According to r2SCAN-D4//ωB97X-D3(BJ), the WCl + Br⁻ channel of DEA to gaseous WClBr (remark: not checked against measurements; a ground state's spin is unsure) has a thermochemical threshold energy at 0 K of 0.62 eV.
At the B2GP-PLYP-D3(BJ)//ωB97X-D3(BJ) level, the gas-phase dissociative electron attachment e⁻ + SbHMe2 → SbHMe + CH3⁻ (remark: not checked against measurements) shows a thermochemical threshold energy at 0 K of 2.44 eV.
At the PBE0-D3(BJ)//ωB97X-D3(BJ) level, the gas-phase ion-pair formation e⁻ + ZnCl(iPr-amd) → ZnCl⁻ + iPr-amd⁺ (rearranged) + e⁻ (iPr-amd: N,N'-diisopropylacetamidinato) (remark: not checked against measurements) shows a thermochemical threshold energy at 0 K of 7.20 eV.
According to B2GP-PLYP-D3(BJ)//ωB97X-D3(BJ), the reaction SiOBr2(g) + e⁻ → SiBr2⁺(g) + O⁻(g) + e⁻ (remark: not checked against measurements) has a thermochemical threshold energy at 0 K of 13.23 eV.
At the r2SCAN-D4//ωB97X-D3(BJ) level, the reaction Zr(O)H2(g) + e⁻ → ZrH2⁺(g) + O⁻(g) + e⁻ (remark: not checked against measurements) shows a thermochemical threshold energy at 0 K of 13.52 eV.
At the PBE0-D3(BJ)//ωB97X-D3(BJ) level, the gas-phase dissociative electron attachment e⁻ + Mo(MeCp)(CO) → Mo(CO)⁻ + MeCp (remark: not checked against measurements; a ground state's spin is unsure) shows a thermochemical threshold energy at 0 K of 3.19 eV.
According to B2GP-PLYP-D3(BJ)//ωB97X-D3(BJ), the gas-phase ion-pair formation e⁻ + ZrCl(OMe) → Zr(OMe)⁺ + Cl⁻ + e⁻ (remark: not checked against measurements; a ground state's spin is unsure) has a thermochemical threshold energy at 0 K of 7.58 eV.
At the PBE0-D3(BJ)//ωB97X-D3(BJ) level, the gas-phase ion-pair formation e⁻ + GeMe2(NH2) → GeMe2⁺ + NH2⁻ + e⁻ (remark: not checked against measurements) shows a thermochemical threshold energy at 0 K of 9.76 eV.
According to PBE0-D3(BJ)//ωB97X-D3(BJ), the gas-phase dissociative electron attachment e⁻ + ZnEtF → ZnF + C2H5⁻ (remark: not checked against measurements) has a thermochemical threshold energy at 0 K of 3.27 eV.
According to ωB97M-V//ωB97X-D3(BJ), the gas-phase dissociative electron attachment e⁻ + Sb(NMe2)3 → Sb(NMe2)2⁻ + NMe2 (remark: not checked against measurements) has a thermochemical threshold energy at 0 K of 1.20 eV.
At the B2GP-PLYP-D3(BJ)//ωB97X-D3(BJ) level, the gas-phase dissociative electron attachment e⁻ + MoHF3 → MoF3⁻ + H (remark: not checked against measurements; a ground state's spin is unsure) shows a thermochemical threshold energy at 0 K of 1.16 eV.
At the r2SCAN-D4//ωB97X-D3(BJ) level, the gas-phase dissociative ionization e⁻ + BCl3(OMe2) → BCl2(OMe2) + Cl⁺ + 2 e⁻ (remark: not checked against measurements) shows a thermochemical threshold energy at 0 K of 17.77 eV.